{"formula": "Rb5CuAs2", "sg": "R-3m", "xc": "DFT-r2SCAN", "heat of formation [eV per atom]": -0.4}
{"formula": "orthorhombic CaZrO3", "sg": "Pnma", "xc": "MACE-MPA-0 (machine-learned potential)", "heat of formation [eV per atom]": -3.4, "measured": "formation enthalpy = -1766.9 kJ/mol, or -3.6625 eV/atom (perovskite, 298.15 K)"}
{"formula": "InSc3N4", "sg": "Imm2", "xc": "PET-MAD-S 1.6 (machine-learned potential)", "heat of formation [eV per atom]": -1.6}
{"formula": "C18H16S2", "sg": "P21/c", "xc": "HSE06+D3(BJ)", "remark": "doubtful: it includes the strain energy of another functional's geometry", "heat of formation [eV per atom]": -0.1}
{"formula": "KCN", "sg": "R3m", "xc": "DFT-r2SCAN", "heat of formation [eV per atom]": -0.4, "measured": "KCN (Fm-3m): formation enthalpy = -113 kJ/mol (298 K)"}
{"formula": "Pd4Ge", "sg": "P4/nbm", "xc": "PET-OMAD-S (machine-learned potential)", "heat of formation [eV per atom]": -0.3}
{"formula": "GeSn2", "sg": "P-3m1", "xc": "DFT-PBEsol", "heat of formation [eV per atom]": 0.1}
{"formula": "WIr2Co", "sg": "Ama2", "xc": "DFT-r2SCAN", "heat of formation [eV per atom]": -0.2}
{"formula": "Rh2AgGe", "sg": "Pm-3m", "xc": "BLYP", "heat of formation [eV per atom]": -0.1}
{"formula": "BaPt3Cu2", "sg": "P6/mmm", "xc": "DFT-r2SCAN", "heat of formation [eV per atom]": -0.6}
{"formula": "YScAu2Pb2", "sg": "P3m1", "xc": "DFT-PBEsol", "heat of formation [eV per atom]": -0.6}
{"formula": "LaW2Si2C", "sg": "P4/mmm", "xc": "MACE-MPA-0 (machine-learned potential)", "heat of formation [eV per atom]": -0.4}
{"formula": "Y2Cu2Se", "sg": "P-6m2", "xc": "PET-OMat-S (machine-learned potential)", "heat of formation [eV per atom]": -0.8}
{"formula": "K2TaRuO6", "sg": "Fm-3m", "xc": "MS2", "remark": "not the ground state; doubtful: it includes the strain energy of another functional's geometry", "heat of formation [eV per atom]": -2.0}
{"formula": "CaSnO3", "sg": "I4/mcm", "xc": "GAM", "heat of formation [eV per atom]": -1.9}
{"formula": "Ir2Co7Ni", "sg": "P3m1", "xc": "PET-OMat-S (machine-learned potential)", "heat of formation [eV per atom]": 0.0}
{"formula": "Pb3Nb2TiO9", "sg": "P-3m1", "xc": "r2SCAN+rVV10", "heat of formation [eV per atom]": -2.4}
{"formula": "Mg4CdHgS6", "sg": "P1", "xc": "DFT-r2SCAN", "heat of formation [eV per atom]": -1.3}
{"formula": "TiSnPtSe6", "sg": "Cm", "xc": "rev-vdW-DF2", "heat of formation [eV per atom]": -0.6}
{"formula": "MnAl2Ge", "sg": "Cmcm", "xc": "optB86b-vdW", "remark": "doubtful: it includes the strain energy of another functional's geometry", "heat of formation [eV per atom]": -0.2}
{"formula": "NbAg2", "sg": "Immm", "xc": "DFT-r2SCAN", "heat of formation [eV per atom]": 0.3}
{"formula": "MoAu3Te4", "sg": "P-43m", "xc": "MACE-MPA-0 (machine-learned potential)", "heat of formation [eV per atom]": -0.1}
{"formula": "Ti2ZnN", "sg": "R-3m", "xc": "DFT-PBEsol", "heat of formation [eV per atom]": -1.2}
{"formula": "TiMoReS6", "sg": "P3m1", "xc": "rVV10", "heat of formation [eV per atom]": -0.9}